According to DFT-r2SCAN, Ta₂VC₂ (R3̄m, No. 166) has a formation energy of -0.6 eV per atom.

At the r2SCAN+rVV10 level, LiTl₂AsBr₆ (R3̄, No. 148) shows a mean Bader basin volume (Li) of 3.8 Å³, a mean Bader basin volume (Tl) of 31.9 Å³, a mean Bader basin volume (As) of 15.4 Å³ and a mean Bader basin volume (Br) of 34.3 Å³.

At the DFT-HSE06 level, Li₆CrF₁₂ (R3̄, No. 148) shows a calculated least direct gap of 1.36 eV and a calculated band gap with spin-orbit coupling of 1.33 eV.

According to r2SCAN+U shifted to the HSE06 gap, TiVO4 (Cm) has a calculated onset above band gap of 0.31 eV, an onset of direct absorption at 10 per μm of 2.87 eV, a direct absorption at 589 nm of 0.00 per μm and an efficiency of an ideal solar cell 0.5 μm thick by direct absorption of 6.1 %.

At the r2SCAN+U level, Cs3Np2OCl10 (C2/m) shows an electrons per atom (filled shells, O 2p) of 4.4, a band centre from the valence band top (filled shells, O 2p) of -3.21 eV, an electrons per atom (filled shells, Cl 3p) of 5.4 and a band centre from the valence band top (filled shells, Cl 3p) of -1.49 eV.

At the DFT-r2SCAN level, IrAsP (P21) shows a gap slope with pressure of 13.0 meV/GPa, a calculated gap slope with log volume of -2.41 eV and a hydrostatic bulk modulus of 186 GPa.

At the r2SCAN+rVV10 level, Pt₂Bi₃Te (P3̄m1, No. 164) shows a nearest neighbours (Pt–Te) of 2.65 Å and a nearest neighbours (Pt–Bi) of 2.74 Å.

According to DFT-r2SCAN, FrAgF₆ (R3̄m, No. 166) has a mean electron effective mass of 3.50 electron masses.

At the DFT-r2SCAN level, Sc₃Au₂Zn₉ (Immm, No. 71) shows a formation energy of -0.4 eV per atom.

According to r2SCAN+rVV10, LiTlThSe₃ (Cmcm, No. 63) has a field gradient Vzz (Li) of -0.065 ×10²¹ V/m², a field gradient's asymmetry (Li) of 0.40, a quadrupole coupling size (Li) of 0.063 MHz, a highest NQR line (Li) of 0.032 MHz, a field gradient Vzz (Tl) of 4.52 ×10²¹ V/m² and a field gradient's asymmetry (Tl) of 0.04.

According to DFT-r2SCAN, Li4Pt2AlGe (P-4m2) has a formation energy of -0.7 eV per atom.

At the r2SCAN+rVV10 level, MnSnSe₄ (C2/m, No. 12) shows a net magnetic moment of 0.5 μB per atom.

According to DFT-r2SCAN, Zn₂In₃Ga₄ (C2/m, No. 12) has a plasma frequency of 7.51 eV, a rms Fermi velocity of 11.0 ×10⁵ m/s, a resistivity times mean free path of 10.0 ×10⁻¹⁶ Ω m², a lowest plasma frequency of 6.84 eV, a highest plasma frequency of 8.08 eV and a resistivity times mean free path along best axis of 8.68 ×10⁻¹⁶ Ω m².

At the DFT-r2SCAN level, Mn₆Co₅Ge (Cmmm, No. 65) shows a formation energy of -0.2 eV per atom.

At the DFT-r2SCAN level, Ca₂CuAu₆ (P3̄m1, No. 164) shows a mean interband ε2 from 800 to 2500 nm of 37.

At the r2SCAN shifted to the HSE06 gap level, Sr₁₀N₅BrCl₄ (R3̄m, No. 166) shows an onset of direct absorption at 1 per μm of 2.95 eV, a calculated onset above band gap of 0.02 eV, an onset of direct absorption at 10 per μm of 3.68 eV, a direct absorption at 589 nm of 0.00 per μm and an efficiency of an ideal solar cell 0.5 μm thick by direct absorption of 5.2 %.

According to DFT-r2SCAN, Mg₂Ag₂Ga (C2/m, No. 12) has an interband ε2 (3 eV) of 10 and an interband ε2 (5 eV) of 2.5.

At the DFT-r2SCAN level, KLi₃PbO₄ (P1̄, No. 2) shows an elastic constant (C44) of 33.9 GPa, an elastic constant (C55) of 41.8 GPa, an elastic constant (C66) of 38.0 GPa, an elastic constant (C14) of 10.7 GPa, an elastic constant (C15) of -4.1 GPa and an elastic constant (C16) of -7.4 GPa.

According to r2SCAN+rVV10, CaAc4S7 (Cm) has a mean Bader charge (Ca) of 1.53 e, a mean Bader charge (Ac) of 2.07 e and a mean Bader charge (S) of -1.40 e.

At the DFT-r2SCAN level, MgRuP (P4/nmm, No. 129) shows a volume of 16 Å³ per atom.

At the DFT-r2SCAN level, La₂Y₂Mg (C2/m, No. 12) shows an interband ε2 (0.5 eV) of 73, an interband ε2 (0.75 eV) of 61, an interband ε2 (1 eV) of 48, an interband ε2 (1.25 eV) of 37, an interband ε2 (1.5 eV) of 29 and an interband ε2 (2 eV) of 18.

According to DFT-r2SCAN, Sc₃Pd₂Zn (P4/mmm, No. 123) has a states at the Fermi level per eV per atom of its element (Sc 3d) of 0.70, a states at the Fermi level per eV per atom of its element (Pd 4d) of 0.17 and a states at the Fermi level per eV per atom of its element (Zn 3d) of 0.014.

According to DFT-HSE06, Ce₂MgN₂Se₂ (C2/m, No. 12) has a calculated band gap of 1.7 eV.

According to r2SCAN+rVV10, La₄Sb₃S (P2/c, No. 13) has an electrons per atom (filled shells, La 5d) of 2.0, an electrons per atom (filled shells, La 4f) of 0.2, a band centre from the Fermi level (filled shells, La 4f) of -1.92 eV, an electrons per atom (filled shells, Sb 5s) of 1.5, a band centre from the Fermi level (filled shells, Sb 5s) of -9.06 eV and an electrons per atom (filled shells, Sb 5p) of 3.7.